Simulation summary

When orthorhombic CaNb3O6 (Immm, #71) is calculated with HSE06 hybrid DFT, the formation energy is -2.7 eV atom⁻¹.
When Cs8NiAu8I15Br8 (P1) is calculated with r2SCAN+rVV10, the formation energy is -0.9 eV atom⁻¹.
When orthorhombic SrAu2Al5 (Immm, #71) is calculated with r2SCAN meta-GGA, the formation energy is -0.5 eV atom⁻¹.
When tetragonal MgTa2Ru3 (P4/mmm, #123) is calculated with r2SCAN meta-GGA, the formation energy is -0.5 eV atom⁻¹.
We ran r2SCAN+rVV10 on triclinic CdGa2Te3 (P1, #1) (nonmagnetic calculation) and found that its formation energy is -0.2 eV atom⁻¹.
When monoclinic W2As3 (C2/m, #12) is calculated with r2SCAN+rVV10, the formation energy is -0.1 eV atom⁻¹.
When triclinic GaSiO3 (P1, #1) is calculated with r2SCAN meta-GGA, the formation energy is -2.4 eV atom⁻¹.
When tetragonal CuBe2GaTe4 (I-4, #82) is calculated with r2SCAN meta-GGA, the formation energy is -0.4 eV atom⁻¹.
When triclinic BaGa2GeS6 (P1, #1) is calculated with r2SCAN meta-GGA, the formation energy is -1.1 eV atom⁻¹.
When tetragonal GdHgSn2 (P4/mmm, #123) is calculated with r2SCAN meta-GGA, the formation energy is -0.4 eV atom⁻¹.
We ran r2SCAN meta-GGA on tetragonal YPd4Si2 (P42/mnm, #136) and found that its formation energy is -0.9 eV atom⁻¹.
We ran r2SCAN meta-GGA on tetragonal MgZr2Cu (P4/mmm, #123) and found that its formation energy is 0.0 eV atom⁻¹.
We ran r2SCAN+rVV10 on monoclinic Cu2MgSiTe3S (Cm, #8) and found that its formation energy is -0.4 eV atom⁻¹.
When rhombohedral Ag24S8BrF7 (R3, #146) is calculated with r2SCAN meta-GGA, the formation energy is -0.5 eV atom⁻¹.
We ran r2SCAN meta-GGA on tetragonal MnCo5Al4 (P4/mmm, #123) and found that its formation energy is -0.5 eV atom⁻¹.
We ran DFT (PBEsol) on Dy2FeN3 (Immm) and found that its formation energy is -1.3 eV atom⁻¹.